Computed values

At the optB88-vdW//rev-vdW-DF2 level, splitting of CCHCHCC(CHC)CHO* into co-products CCHCCHO* and CCHCHC* on the (10$\bar{1}$5) face of ruthenium (remark: not checked against measurements) shows a ΔE$_{rxn}$ (species adsorbed separately) of -0.64 eV.